With DD-PBE0, we obtain for oxygen vacancy (V_O) in amorphous indium antimony oxide with In:Sb = 5:1 (remark: a learned potential made the glass; not checked against measurements) a σ(E<sub>m</sub>,min) over sites, single vacancy hop, q = +2 of 0.22 eV.
With HSE06 (relaxed in HSE06), we obtain for interstitial oxygen in amorphous indium gallium zinc oxide (In:Ga:Zn = 1:1:4) (remark: a learned potential made the glass; not checked against measurements; it may sooner change its charge at some sites; a lower hop is often missed) a standard deviation over sites of the lowest single-hop barrier (charge -2, the spare oxide ion moves on) of 0.23 eV.
Calculations on oxygen vacancy (V_O) in amorphous indium tungsten oxide with In:W = 5:1 with HISS (remark: a learned potential made the glass; not checked against measurements; only 12 of 24 sites gave a value; in r2SCAN it would probably ionise first at most sites; a larger cell would probably lower r2SCAN's barrier at some sites) yield a σ(E<sub>m</sub>,min) over sites, single vacancy hop, q = 0 of 0.90 eV.
Calculations on F on O's site in amorphous InGaZnO4 of low density (5.24 g/cm³) with DD-PBE0 (remark: a learned potential made the glass; not checked against measurements; a lower hop is often missed; one hop doesn't show how mobile it is) yield a site-to-site σ of the lowest single-hop barrier, F moving in charge state +1 of 0.72 eV.